compound	space group	system	functional	remark	formation energy E_f [eV]
Ba3Se2Po	No. 164	neutral Ba-site vacancy (next to 6 Se), 24-atom simulation cell, with respect to the elemental phases	optB88-vdW	doubtful: it includes the strain energy of another functional's geometry	6.17
Cu2Ag	No. 12	neutral Cu-site vacancy (site 3 of 3), Ag-rich limit, 36-atom supercell	r2SCAN	-	0.96
Hg6ZnSe3Te4	Cm	neutral Te vacancy (site 1 of 4), 42-atom cell, from the pure elements	BEEF-vdW	doubtful: it includes the strain energy of another functional's geometry	0.36
Al2Au2Y	No. 139	neutral interstitial O, 25-atom simulation cell, with respect to the elemental phases	PBEsol	-	-2.51
Ga3In2AsSb4	No. 44	neutral In on the Sb site (site 3 of 4), 30-atom simulation cell, with respect to the elemental phases	SCAN+rVV10	doubtful: it includes the strain energy of another functional's geometry	1.19
Al2Mn2LaC	No. 123	neutral interstitial Al, 24-atom simulation cell, with respect to the elemental phases	HSE06	doubtful: it includes the strain energy of another functional's geometry	4.73
NiCs2Cl5	No. 107	neutral Cl-site vacancy (site 2 of 2), 32-atom simulation cell, with respect to the elemental phases	r2SCAN+rVV10	-	0.89
GaY2Si2	No. 127	neutral Y-site vacancy, 30-atom simulation cell, with respect to the elemental phases	LDA	doubtful: it includes the strain energy of another functional's geometry	3.92
TaKO3	No. 148	neutral K-site vacancy, 40-atom simulation cell, with respect to the elemental phases	r2SCAN	-	5.16
Cr5V	No. 65	neutral Cr-site vacancy (next to 8 Cr), V-rich limit, 24-atom supercell	r2SCAN	-	3.72
CuIrSrO5	No. 15	neutral Ir-site vacancy, 32-atom simulation cell, with respect to the elemental phases	LDA	doubtful: it includes the strain energy of another functional's geometry	6.73
Ba2MgZn3Ga4	P-4m2	neutral Zn vacancy (5-fold site), 30-atom cell, from the pure elements	LDA	doubtful: it includes the strain energy of another functional's geometry	1.18
In3GaSb4	Pmm2	neutral Sb vacancy (next to 1 Ga and 3 In), 32-atom cell, from the pure elements	PBEsol	doubtful	2.23
La3PSe2	No. 71	neutral La-site vacancy (site 1 of 2), 30-atom simulation cell, with respect to the elemental phases	PBEsol	-	3.34
Ga5Al7	C2/m	neutral Ga-on-Al antisite (next to 7 Al and 5 Ga), 36-atom cell, Al-rich	PET-OMAD-S (machine-learned potential)	-	-0.04
SnAg3Mg4	No. 166	neutral Sn-site vacancy, 32-atom simulation cell, with respect to the elemental phases	TM	doubtful: it includes the strain energy of another functional's geometry	1.02